Computed values

crystal & symmetry & system & expt. & theory & remark & result \\
\hline
In₃CrF₆ & R3̄, no. 148 & - & - & r²SCAN+U & - & net magnetic moment 0.30 μB per atom \\
AlPSe₂S₂ & P222, no. 16 & - & - & r²SCAN and r²SCAN+rVV10 & - & largest Pockels coefficient 0.64 pm/V; largest n3r 5.40 pm/V; largest n3r over the permittivity along the field 0.89 pm/V \\
Ge(SeO3)2 & P21/c & at 300 K & - & r2SCAN & - & lattice thermal conductivity (a) 14 W/(m K); lattice thermal conductivity (b) 6.8 W/(m K); lattice thermal conductivity (c) 11 W/(m K) \\
AuIn3O6 & P-1 & - & - & r2SCAN & - & rms displacement along one axis at 298 K (Au) 0.061 Å; rms displacement along one axis at 298 K (In) 0.068 Å; rms displacement along one axis at 298 K (O) 0.078 Å \\
delafossite AgFeO₂ & R3̄m, no. 166 & absolute temperature 600 K & - & r²SCAN+U & - & cubic forces at classical thermal displacements percent of harmonic 26; four phonon percent of heat carrying phonons scattering 23; tunnelling percent of conductivity 3 \\
CaTa₂O₆ & Pm3̄, no. 200 & - & - & r2SCAN & has imaginary modes; without LO-TO splitting & highest zone-center phonon frequency 963 cm⁻¹ \\
BaFeTeO6 & P312 & - & - & r²SCAN+U & Force constants that were fitted to randomly displaced supercells do give a clearly imaginary mode, which these waves may have missed & rms displacement at 298 K (O, c) 0.107 Å; rms displacement at 298 K (O, perpendicular to c) 0.097 Å \\
AuInS₂ & R3̄m, no. 166 & - & - & r2SCAN & - & electronic permittivity 6.89; ionic permittivity 3.88; refractive index 2.63; birefringence 0.410; reflectance below the gap 0.201; electronic polarisability 15.1 Å³ per formula unit \\
BN & Fmm2, no. 42 & - & BN (zincblende, F-43m): bulk modulus 382 GPa (angle-dispersive XRD) & r²SCAN+rVV10 & - & highest mode slope 4.8 cm-1/GPa; highest mode Gruneisen parameter 0.12; least Gruneisen parameter of modes from 50 cm-1 -0.23; bulk modulus 35 GPa \\
chalcopyrite ZnSnN₂ & I4̄2d, no. 122 & p-type transport & - & HSE06 with spin–orbit coupling & - & Seebeck coefficient at 600 K (doping 1e+18 per cm³) 708 μV/K; Seebeck coefficient at 600 K (doping 1e+19 per cm³) 510 μV/K; Seebeck coefficient at 600 K (doping 1e+20 per cm³) 314 μV/K; Seebeck coefficient at 600 K (doping 1e+21 per cm³) 137 μV/K \\
orthorhombic Ni₂Ge & - & absolute temperature 300 K & - & r2SCAN & - & frequency below which heat is carried in 100 nm grains (50%) 81 cm-1; frequency below which heat is carried in 100 nm grains (90%) 191 cm-1 \\
BaSrMgP2 & Cmc21 & - & - & r²SCAN and r²SCAN+rVV10 & signs depend on the cell's orientation & electrons' part of the Pockels coefficient (r33) -0.14 pm/V; electrons' part of the Pockels coefficient (r23) 0.59 pm/V; electrons' part of the Pockels coefficient (r42) 0.55 pm/V; electrons' part of the Pockels coefficient (r13) 0.88 pm/V; electrons' part of the Pockels coefficient (r51) 0.88 pm/V \\
MgHfN₂ & Pnma, no. 62 & p-type transport & - & HSE06 with spin–orbit coupling & - & Seebeck coefficient at 300 K (doping 1e+18 per cm³) 428 μV/K; Seebeck coefficient at 300 K (doping 1e+19 per cm³) 236 μV/K; Seebeck coefficient at 300 K (doping 1e+20 per cm³) 84 μV/K; Seebeck coefficient at 300 K (doping 1e+21 per cm³) 22 μV/K \\
Cu3NbTeSe3 & R3m & at 600 K & - & r2SCAN & - & median free path (heat carriers) 35 nm; median speed (heat carriers) 1.9 km/s; median lifetime (heat carriers) 15 ps \\
BaBi2F12 & P-1 & - & - & r²SCAN and r²SCAN+rVV10 & - & highest polar longitudinal frequency 617 cm-1 \\
Ca₃AsBr₃ & Pm3̄m, no. 221 & p-type transport & - & HSE06 with spin–orbit coupling & - & highest power factor over relaxation time (with a coefficient of at least 100 microvolt per K, 600 K) 15 ×10¹⁰ W/(m K² s) \\
Y3Mg3Pt2Cu & P-62m & - & - & PBEsol with spin–orbit coupling & - & plasma energy (a) 2.6 eV; plasma energy (c) 4.6 eV \\
ordered Mg₀.₅Zn₀.₅Se & P3m1, no. 156 & conduction-band electrons & - & r²SCAN with spin–orbit coupling & - & Seebeck coefficient at 600 K (doping 1e+18 per cm³) -355 μV/K; Seebeck coefficient at 600 K (doping 1e+19 per cm³) -171 μV/K; Seebeck coefficient at 600 K (doping 1e+20 per cm³) -53 μV/K \\
Cu₂HgSiSeS₃ & Cm, no. 8 & - & - & r2SCAN & - & static dielectric constant 13.8 \\
YBO₂Se & Cmc2₁, no. 36 & - & - & r2SCAN & - & powder d 0.87 pm/V; largest d with pump and harmonic polarised alike 1.03 pm/V; Miller ratio 0.034 pm/V \\
ordered Ga₀.₂₅Al₀.₇₅P & P4̄3m, no. 215 & absolute temperature 600 K & - & r2SCAN & - & frequency below which heat is carried (50%) 78 cm-1; frequency below which heat is carried (90%) 195 cm-1 \\
CaFe2O4-type BaLa₂O₄ & - & absolute temperature 300 K & - & r2SCAN & - & frequency below which heat is carried (50%) 45 cm-1; frequency below which heat is carried (90%) 159 cm-1 \\
Tl₂SiSe₃ & P1̄, no. 2 & p-type transport & - & HSE06 with spin–orbit coupling & - & Seebeck coefficient at 300 K (doping 1e+18 per cm³) 537 μV/K; Seebeck coefficient at 300 K (doping 1e+19 per cm³) 341 μV/K; Seebeck coefficient at 300 K (doping 1e+20 per cm³) 160 μV/K; Seebeck coefficient at 300 K (doping 1e+21 per cm³) 50 μV/K \\
C4H4MnN8O2 & P21/c & - & - & r²SCAN+rVV10 & - & highest phonon frequency 3246 cm-1; mean phonon frequency 878 cm-1; Debye temperature of the mean phonon frequency 1685 K; widest phonon gap 992 cm-1; zero point energy 163.3 meV/atom; isochoric specific heat at 298 K 0.929 J/(g K) \\